Calculated properties

YPdAg₄ (F-43m)
functional: r²SCAN
volume: 19 Å³ per atom